Simulation summary

Formula	Symmetry	Method	Result
ZrNi5Pt6	Cmmm	r2SCAN	absolute value of the spin moment μ_S at the Pt site (SOC included) 0.21 μ_B; total spin moment (SOC included) 4.92 μB per formula unit
Cs3LiHg2F9	P-3m1	r2SCAN	absolute value of the spin moment μ_S at the Hg site (SOC included) 0.16 μ_B; total spin moment (SOC included) 0.97 μB per formula unit
Rb2Pu2ZrSe6	C2/m	r2SCAN+rVV10	absolute value of the spin moment μ_S at the Pu site (SOC included) 4.63 μ_B; total spin moment (SOC included) 9.72 μB per formula unit
Tl2PuGeTe4	P2/m	r2SCAN+rVV10	absolute value of the spin moment μ_S at the Pu site (SOC included) 4.43 μ_B
NiTa4S8	P-3m1	r2SCAN+rVV10	absolute value of the spin moment μ_S at the Ni site (SOC included) 0.89 μ_B
Tl3PaF7	Cm	r2SCAN	absolute value of the spin moment μ_S at the Pa site (SOC included) 0.70 μ_B; total spin moment (SOC included) 0.94 μB per formula unit
Gd2WO6	P2/c	r2SCAN	absolute value of the spin moment μ_S at the Gd site (SOC included) 6.83 μ_B
Sr2PuCl8	C2/m	r2SCAN+rVV10	absolute value of the spin moment μ_S at the Pu site (SOC included) 3.64 μ_B; total spin moment (SOC included) 3.86 μB per formula unit
VHI4	C2/c	r2SCAN+U+rVV10	absolute value of the spin moment μ_S at the V site (SOC included) 2.04 μ_B; total spin moment (SOC included) 2.01 μB per formula unit
Ba4NpZr3O12	Im-3m	r2SCAN	absolute value of the spin moment μ_S at the Np site (SOC included) 2.39 μ_B
C18H12O14Yb2	P-1	r2SCAN+rVV10	absolute value of the spin moment μ_S at the Yb site (SOC included) 0.86 μ_B
Ta3Mn8Al	P3m1	r2SCAN	absolute value of the spin moment μ_S at the Ta site (SOC included) 0.11 μ_B